* a free-standing (-101) film of 8 cation layers cut from monoclinic (P21/c) Hf0.5Zr0.5O2, Hf and Zr in alternate planes, with 2 H2O taken up on each face per 35 Å² cell: r2SCAN on r2SCAN+rVV10 geometries (remark: not checked against measurements; sensitive to the arrangement of H) magnitude of the vacuum potential step across the slab 0.00 eV
* (111) face of TiN with a full O adlayer, one-third H-capped, occupying the positions of the missing next N layer, C atom (in C6H19N2Si, which has no bond to the surface; bonded to 3 H and Si; C-Si 1.87 Å) of reacted SiMe2(NMe2)2 (turned into C6H19N2Si (with H from the slab, with no bond to the surface)), adsorbed at an areal density of 1.08/nm²: RPBE ΔSCF on r2SCAN+rVV10 geometries (remark: its lab check passed, but had no case like this; an idealized termination; other products may be lower; a charge-transfer final state, so the main line may lie higher) binding energy Eb of the carbon 1s level with respect to the Fermi energy after calibration to one experimental line 286.15 eV
* polar Pca2₁ phase of ZrO2 with 6.25 cat.% Y and compensating vacancies on 1.56% of O sites, +1% biaxially strained (001) film, disorder represented by a single Zr30Y2O63 SQS, concerted polarization flip, polar and spacer layers exchanging roles: r2SCAN+rVV10 VTS per cation 34.76 Å3, theoretical VBM–CBM gap (at the transition state) 4.0 eV
* tetragonal (P42/nmc) Hf0.5Zr0.5O2 doped with 6.25 at.% Ge (cation basis), coherent with the (111) plane of the polar phase at 0% biaxial strain, in its own most stable orientation, one SQS supercell (Hf15Zr15Ge2O64): r²SCAN (remark: the same calculation in r2SCAN+rVV10 missed its lab check; the tetragonal cell is distorted, and is tetragonal only on average) orientationally averaged static dielectric constant, clamped cell 39.2, zero-frequency out-of-plane permittivity, strain-clamped, with the fourfold axis roughly 55° from the film normal 42.8, minimum principal value of the static relative permittivity tensor at fixed strain 18.0, middle eigenvalue of the static dielectric tensor at fixed strain 45.7, maximum principal static dielectric constant, strain-clamped 53.8
* amorphous In-Ga-Zn oxide (In:Ga:Zn = 2:1:1), O atom (neighbours Ga at 1.82 Å (which has 4 O), Zn at 1.88 Å (4 O), Zn at 2.01 Å (4 O), Ga at 2.22 Å (5 O); 3.53 Å from the defect) at an O vacancy (charge +2; the missing O was bonded to 2 In and 2 Zn; nearest metals Zn at 1.8 Å, Zn at 2.1 Å, In at 2.3 Å, In at 2.7 Å and Ga at 3.3 Å), 1 eV broadening, energy scale calibrated to ZnO's measured peak: LAK with a full core hole on r2SCAN geometries (remark: such values missed their lab check; a learned potential made the glass; includes a lasting rearrangement of the glass) oxygen K-edge photoabsorption onset (defined by σ reaching 0.25 Mb) 532.70 eV, absorption-weighted mean photon energy ⟨E⟩ at the O K edge from 528 to 548 eV 538.81 eV, O K-edge NEXAFS peak position (1st of 2) 535.8 eV, O K-edge XAS peak position (peak 2 of 2) 544.5 eV
* isolated Rb⁰–Lu⁰ atom pair, lowest state identified, negative values mean the lutetium end is negative: scalar-relativistic r2SCAN dipole moment at a separation of 1.4 Å -0.41 D, dipole moment at a separation of 1.5 Å -0.71 D, dipole moment at a separation of 1.6 Å -1.62 D, dipole moment at a separation of 1.8 Å -2.82 D, dipole moment at a separation of 2 Å -3.41 D, dipole moment at a separation of 2.2 Å -4.09 D
* amorphous HfO2 with 6.7 OH/nm², reaction O-H* + Hf(NMe2)4 → O-Hf(NMe2)3* + HNMe2 (Hf(NMe2)4 = tetrakis(dimethylamido)hafnium) at a full inhibitor layer of butylamine (bound by BuNH2 + OH* → C4H10N* + H2O; 4.2 per nm²), less one molecule per cell,, at a gas pressure of 10 Pa, in a 1.19 nm² simulation cell: transition-state theory on rev-vdW-DF2//r2SCAN+rVV10 (remark: not checked against measurements; from a constrained structure, not a true saddle; one patch of a glass that a learned potential made; the separated products may be too high; the top may be a constrained point on the way into the layer; with estimated vibrations) log₁₀ of the net reaction rate per surface site (s⁻¹) at 150 °C, side reactions ignored -7.9, log₁₀ of the net reaction rate per surface site (s⁻¹) at 250 °C, side reactions ignored -7.8, log₁₀ of the net reaction rate per surface site (s⁻¹) at 350 °C, side reactions ignored -7.8
* gas-phase ion-pair formation e⁻ + InMe2(nBu) → InMe(nBu)⁺ + CH3⁻ + e⁻: B2GP-PLYP-D3(BJ)//ωB97X-D3(BJ) (remark: not checked against measurements) 0 K thermochemical threshold energy 8.19 eV
* hydrogen-passivated silicon (001) surface with 2×1 periodicity, reaction H* + H* → H2(g) (recombinative desorption; both atoms leave one Si atom) with both atoms from the first of two neighbouring top atoms that aren't dimerised (SiH-H and SiH-H), periodic surface cell, 2.36 nm²: r2SCAN+rVV10 (remark: not checked against measurements; includes a rearrangement after desorption) E_des (product) -0.18 eV
* gaseous MoCl5(SMe), name: pentachloro(methanethiolato)molybdenum: binary-encounter-Bethe (BEB) theory on Hartree-Fock orbitals with an ωB97M-V threshold (remark: not checked against measurements; its ionization threshold is unsure; Hartree-Fock's electronic state may differ from DFT's; spin-contaminated) total electron-impact ionization cross section at 70 eV 25.0 Å², total electron-impact ionization cross section at 100 eV 24.2 Å², total electron-impact ionization cross section at 200 eV 18.9 Å², total electron-impact ionization cross section at 500 eV 10.9 Å², total electron-impact ionization cross section at 1000 eV 6.59 Å²
* amorphous In-Zn oxide (In:Zn = 1:1), O atom (bonded to 4 In; 3.83 Å from the defect) at interstitial H (charge -1; as H on metal; nearest metals In at 1.8 Å, Zn at 2.3 Å, Zn at 2.7 Å, Zn at 2.9 Å and Zn at 3.0 Å): HSE06 on r2SCAN geometries (remark: such values missed their lab check; a learned potential made the glass; usually not the lowest form at this charge; includes a lasting rearrangement of the glass) oxygen-17 quadrupolar coupling C_Q 0.99 MHz
* fcc Ag, B_{i} center, in the lowest-energy configuration along its migration path: RPBE (remark: a doubtful electronic state; the same calculation in PBEsol missed its lab check) V_rel 11.8 Å3
* the gas-phase dissociative ionization e⁻ + WI2 → WI + I⁺ + 2 e⁻: r2SCAN-D4//ωB97X-D3(BJ) (remark: not checked against measurements; includes a large, rough spin-orbit shift) 0 K thermochemical threshold energy 13.59 eV
* CH3CH(CH3)CH2C(CH3)CH3 adsorbed on the Ru(10-11) surface: r2SCAN+rVV10//rev-vdW-DF2 (remark: the same calculation in rev-vdW-DF2 missed its lab check) formation energy relative to CH4(g) and H2(g) 3.86 eV
* gaseous AsCl2(OtBu)⁺, doublet, cation of: (tert-butoxy)dichloroarsine: ωB97X-D3(BJ) (remark: the ion is at best metastable) shortest As–Cl bond length (central atom to ligand) 2.078 Å, longest center-to-ligand As–Cl distance 2.099 Å, As–O distance 1.690 Å, Cl–As–Cl interatomic angle 108 °, smallest Cl–As–O bond angle 104 °, widest Cl–As–O angle 112 °
* bare Mo(110) surface, N atom (in C2H6N; bonded to 2 C, and to 2 Mo of the surface) of the adsorbed product of the step Ta(NMe2)5 → Ta(NMe2)4* + NMe2*, adsorbed at an areal density of 0.89/nm²: r2SCAN on r2SCAN+rVV10 geometries (remark: the product may have lower forms) ground-state Bader charge of N -1.24 e, final-state partial charge on N from Bader analysis, including the charge of the core hole -1.20 e, extra electrons in the adsorbate's Bader volumes with the core hole relative to the ground state (overestimate of charge transfer) 0.62
* pristine bixbyite Y2O3(111), etch step Cl2(g) → Cl (on 1 O) + Cl (on 3 Y) (Cl2 breaking its Cl-Cl bond), supercell cross-section 1.94 nm²: HSE06-D3(BJ)//r2SCAN+rVV10 theoretical HOMO–LUMO gap of the thin slab before the step, including surface states 4.36 eV, position of the slab's highest filled level prior to reaction, with the vacuum level set to zero -6.38 eV, slab conduction band minimum (CBM) including surface states, relative to vacuum, before reaction -2.01 eV, theoretical electronic band gap of the product-adsorbed thin slab, with surface states included 3.56 eV
* As dangling bond with mixed Al/Ga/In back bonds (one of each) near the As-terminated In0.5Ga0.5As(001)/Al2O3 interface, 1.0 Å into the In0.5Ga0.5As from interface 2, the lower As-terminated (001) face of In0.5Ga0.5As against Al2O3, total charge +1, reaction: As-H → bare As + H in a nearby bond: r²SCAN (remark: one path at one site in one model; the bonds that change differ from those named; an end point may not be fully relaxed; more than one step, with one saddle converged; the path dips below its start; the products have a lower arrangement; only H's modes are counted; not checked against measurements) ΔE_ZPE‡ (forward, H) -0.102 eV, ΔE_ZPE‡ (forward, D) -0.072 eV, ΔE_ZPE,rev (H) -0.083 eV, zero-point contribution to the barrier of the back reaction with deuterium -0.059 eV, ZPE correction to the reaction energy (H) -0.019 eV, change in reaction energy due to zero-point energy, deuterated -0.013 eV
* N on O's site in a stack of amorphous HfO2 and amorphous SiO2 between TiN(001) electrodes with 1.7 more O per nm², 10.5 Å from the electrode's outer plane at interface 1 (with the amorphous HfO2) and 1.7 Å from the boundary between the oxides, in the amorphous HfO2, at a site bonded to 3 Hf, 8.6×10¹³ per cm²: HSE06 (remark: one site in one model; includes a wider rearrangement of the stack; not checked against measurements) formation energy with the electron reservoir at the electrode Fermi level and N2 and O2 molecules as the atomic reservoirs 2.41 eV
* otherwise H-covered GaN(000-1), reaction CH3* + H* → CH4(g) (recombinative desorption) at two neighbouring top atoms (N-CH3 and N-H), H on three top atoms in four, 1.05 nm² cell: r2SCAN+rVV10 (remark: the saddle covers only part of the step) E_ZPE(TS) − E_ZPE(initial state) -0.31 eV
* InGaZnO4 in P2/m, F on O's site next to interstitial F, with its cations ordered, in its lowest form at each charge: DD-r2SCAN (remark: the supercell may bias an open shell's anisotropy; not checked against measurements) lowest principal value of the elastic dipole tensor for q = +2, EF = E_VBM (positive = expansive) 16.6 eV, middle principal elastic dipole moment at charge +2, Fermi level at VBM (sign convention: positive expands the crystal) 19.0 eV, maximum eigenvalue of the elastic dipole tensor Pij for q = +2 and EF = E_VBM (positive = expansive) 20.3 eV
* the 180° domain wall on (11-20) in R3c LiNb0.750Ta0.250O3, the Y wall, one random arrangement of 220 sites: r2SCAN+rVV10 a-axis lattice constant of the single-domain state 5.116 Å, single-domain lattice constant c 13.818 Å
* pristine W(110), reaction MoO2Cl2 → MoOCl2* + O* at a full inhibitor layer of pyridine (bound by pyridine → C5H4N* + ½ H2; 4.7 per nm²), less one molecule per cell,, at a gas pressure of 10 Pa, in a 1.48 nm² simulation cell: transition-state theory on r2SCAN+rVV10 (remark: not checked against measurements; from a constrained structure, not a true saddle; the inhibitors move aside, over an unknown barrier; the rate leaves out the wait in a deeper state, so may be far too fast; the top may be a constrained point on the way into the layer; with estimated vibrations) log₁₀ of the net reaction rate per surface site (s⁻¹) at 250 °C, side reactions ignored -0.2, log₁₀ of the net reaction rate per surface site (s⁻¹) at 400 °C, side reactions ignored 2.8, log₁₀ of the net reaction rate per surface site (s⁻¹) at 550 °C, side reactions ignored 4.0
* amorphous phase of In-Ga-Zn-O with 1:1:4 cation stoichiometry, hydroxyl's O at interstitial H (charge +1): r2SCAN with a full core hole (remark: such values missed their lab check; a learned potential made the glass; some sites include a lasting rearrangement of the glass) O K-edge onset shift relative to the same atom without the defect, averaged over the 3 sites bonded to 1 Ga and 2 Zn 1.75 eV, O K-edge onset shift relative to the same atom without the defect, averaged over the 4 sites bonded to 1 In and 2 Zn 1.94 eV, shift of the onset of the O K-edge absorption (relative to the same atom without the defect, mean over the 3 sites where it's bonded to 3 Zn) 1.82 eV, average shift in the center of gravity of the O K-edge absorption spectrum relative to the same atom without the defect (15 sites) 0.94 eV, defect-induced shift of the O K-edge XAS centroid for the same atom (lowest of 15 sites) 0.41 eV, O K-edge XAS center-of-mass shift relative to the same atom with no defect (top of the range over 15 sites) 1.45 eV
* Si2 Ti1 in Fddd, Zn diffusion by exchange with a vacancy, replacing silicon, paired with a vacancy on the Si sublattice, a shortest and c longest axis, rich limits from elemental solids or vacancy formation energy falling to zero, secondary compounds ignored: RPBE on r2SCAN geometries (remark: the same calculation in r2SCAN missed its lab check; diffusion in real samples may be far faster) activation energy of diffusion with equilibrium vacancies, Ti-rich 2.20 eV, activation energy of diffusion with equilibrium vacancies, Si-rich 2.98 eV
* silicon (amorphous, hydrogenated, 10 at.% H, cell formula H12Si108), reaction Si-H + HF → Si-F + H2 of one molecule with one Si-H bond, attack on Si at one representative 1.5 Å bond, its nearest-neighbour distances being 1.50 Å to H and 2.35, 2.36 and 2.36 Å to Si, with the outgoing H attached to 1 Si: rev-vdW-DF2 on r2SCAN+rVV10 geometries (remark: barely checked against measurements; a learned potential made the glass; probably about 0.2 eV too low, to judge by coupled cluster on molecules) transition-state energy above the molecule's lowest state beside the bond 1.46 eV
* homogeneous gas-phase protolytic reaction between SiH2Cl2 and HI producing SiHCl2I and H2: CCSD(T)//ωB97X-D3(BJ) (remark: the same calculation in ωB97M-V missed its lab check on activation energies; its basis overbinds saddles with such heavy atoms, so the barrier is probably too low) activation enthalpy at 298 K relative to the separated reactants on the singlet surface 165.3 kJ mol⁻¹
* gaseous BH3(thf), name: trihydrido(tetrahydrofuran)boron: B2GP-PLYP-D3(BJ)//ωB97X-D3(BJ) (remark: not checked against measurements) vertical IP 10.23 eV, IP_ad 8.52 eV
* Pca2₁ HfO2 with Zr on 50% of cation sites, the dopants filling neighbouring cation planes one after another along b, unstressed Hf16Zr16O64 supercell, single-domain, long axis labelled 1, positive 3 along the polarization relative to the fluorite parent phase: PBEsol (remark: not checked against measurements) piezoelectric stress constant e33 -1.45 C/m2, piezoelectric stress constant e31 -1.54 C/m2, piezoelectric stress constant e32 -1.58 C/m2, piezoelectric stress constant e15 -0.24 C/m2, piezoelectric stress constant e24 0.73 C/m2
* interstitial O2 in a-InGaZnO with In:Ga:Zn = 2:1:2, at the edge of a void, where it stays an S = 1 O2 molecule at net charge 0, neither O attached to a metal atom: HSE06 (relaxed in HSE06) (remark: a learned potential made the glass; not checked against measurements, and a related check on crystals missed; one site in one model) U_eff 0.45 eV
* β-Si3N4 in P63/m, C_{i} center, charge -1, spin 1/2, about Cs symmetry, nucleus: N with 3 Si at 1.69 to 1.78 Å, 2.48 Å from the atom with the most spin, mean of 2 alike: HSE06 ¹⁴N principal hyperfine coupling constant (smallest in magnitude) -0.11 MHz, ¹⁴N A-tensor eigenvalue of intermediate magnitude -0.26 MHz, largest-magnitude principal value of the ¹⁴N hyperfine tensor 5.91 MHz, core-polarization contribution to the ¹⁴N isotropic hyperfine coupling constant -1.78 MHz
* free-standing 2H-WS2 ML with Hf at one W site and an H atom adsorbed beside it: r2SCAN+rVV10 most stable charge state for EF at midgap -1 e